{"compound": "hydroxylated monoclinic HfO2(001), with 7.6 bridging OH per nm², then modified (added HF: 0.9 per nm²)", "system": "recoil ejection of HfF from the surface, kick along the outward normal to the group HfF as a whole, which has 6 Hf-O bonds to the surface and whose Hf lies 1.90 Å below the highest atom, 1.06 nm² cell at 0 K", "method": "r²SCAN", "mean length of its Hf-O bonds to the surface (before the kick) [Å]": 2.17, "Hf-F bond length within the group (before the kick) [Å]": 1.99, "total Bader charge of the group (before the kick) [e]": 1.91, "Bader charge of the kicked Hf (before the kick) [e]": 2.67, "mean Bader charge of the O bonded to it (before the kick) [e]": -1.31}